Simulation summary

We ran GFN1-xTB (tight binding) on 6H-SiC [P63mc] (+1% biaxial strain in the (0001) plane) and found that its hole effective mass (harmonic mean over directions) is 0.885 m0, its energy relative to the unstrained structure is 3.404 meV per atom and its mean biaxial stress (tension positive) is 4.753 GPa. Measurements on unstrained SiC (6H, P63mc) find a hole mass of 1 m_e (single overall value). We ran DFT-PBE on tetragonal gamma-LiAlO2 (+0.5% biaxial strain in the (001) plane) and found that its hole effective mass (harmonic mean over directions) is 2.507 m0. We ran DFT-r2SCAN on the gallium aluminum nitride GaAl3N4 [P-4m2] (-2.4% biaxial strain in the (110) plane) (remark: doubtful) and found that its hole effective mass (harmonic mean over directions) is 0.686 m0. When CdAl2GeO6 [R3] is calculated with DFT-PBE, the hole effective mass (harmonic mean over directions) is 1.981 m0. When the strontium lead tin oxide Sr2PbSnO6 [Fm-3m] is calculated with mBJ (remark: doubtful), the hole effective mass (harmonic mean over directions) is 1.383 m0. We ran DFT (LDA) on Al7Ga2P3As6 [Cm] (-4.5% uniaxial strain along [100], other dimensions held) and found that its hole effective mass (harmonic mean over directions) is 0.243 m0. We ran PBEsol+D3 on Ag2SiF6 [Fm-3m] (remark: doubtful) and found that its hole effective mass (harmonic mean over directions) is 3.284 m0. We ran PBEsol+D3 on SrBiO2I [Cmcm] (-1.5% uniaxial strain along [100]) and found that its hole effective mass (harmonic mean over directions) is 1.637 m0, its energy relative to the unstrained structure is 1.596 meV per atom and its uniaxial stress (tension positive) is -1.539 GPa. When the titanium chloride TiCl4 [P2/c] is calculated with PBE+D3(BJ) (remark: doubtful), the hole effective mass (harmonic mean over directions) is 1.300 m0. We ran DFT-r2SCAN on Al2TaNbO8 [Immm] and found that its hole effective mass (harmonic mean over directions) is 1.636 m0. When GaBP2 [P-6m2] is calculated with rVV10 (remark: doubtful: the gap is so narrow that the bands may be inverted), the hole effective mass (harmonic mean over directions) is 0.672 m0. When HfTi3O8 [C2/m] (+1.5% uniaxial strain along [001], other dimensions held) is calculated with optB86b-vdW, the hole effective mass (harmonic mean over directions) is 3.567 m0. We ran DFT (LDA) on HfS2 [P-3m1] (on the lattice of HfSe2) and found that its hole effective mass (harmonic mean over directions) is 0.825 m0. When RbBiO2 [R-3m] is calculated with revPBE+D3(BJ), the hole effective mass (harmonic mean over directions) is 1.833 m0. When the hafnium titanium oxide Hf2TiO6 [Immm] is calculated with DFT-PBEsol (remark: doubtful), the hole effective mass (harmonic mean over directions) is 0.663 m0. When the nickel oxide NiO [R-3m] (-1.2% uniaxial strain along [0001]) is calculated with revPBE, the hole effective mass (harmonic mean over directions) is 1.082 m0 and the highest spin moment of any atom is 1.341 μB. Experiment gives unstrained NiO (NaCl type, rhombohedrally distorted, R-3m) an ordered moment of 1.8 μB (for Ni). Experiment gives unstrained NiO (rocksalt, Fm-3m) a hole mass of 6 m_e. When the calcium magnesium iron hydride CaMgFeH6 [F-43m] is calculated with DFT-r2SCAN (remark: doubtful), the hole effective mass (harmonic mean over directions) is 8.250 m0. When In2PAs [I-42d] is calculated with r2SCAN+D4, the hole effective mass (harmonic mean over directions) is 0.106 m0. We ran rev-vdW-DF2 on WMoSTe3 [Pmc21] (+3% biaxial strain in the (001) plane) (remark: doubtful) and found that its hole effective mass (harmonic mean over directions) is 1.250 m0 and its energy relative to the unstrained structure is 21.07 meV per atom. When BaFe2ZrO6 [R3] is calculated with DFT-PBEsol (remark: doubtful), the hole effective mass (harmonic mean over directions) is 2.544 m0. When the zinc lanthanum mercury selenide ZnLa4HgSe8 [I-4] (-2% biaxial strain in the (001) plane) is calculated with DFT-PBE, the hole effective mass (harmonic mean over directions) is 0.692 m0, the energy relative to the unstrained structure is 4.954 meV per atom and the mean biaxial stress (tension positive) is -1.173 GPa. When monoclinic ZrO2 [P21/c] is calculated with DFT-PBE (remark: doubtful), the hole effective mass (harmonic mean over directions) is 2.651 m0. When Al2PAs [R3m] is calculated with SCAN, the hole effective mass (harmonic mean over directions) is 0.302 m0. We ran DFT (LDA) on Si2CO6 [C2] and found that its hole effective mass (harmonic mean over directions) is 2.581 m0.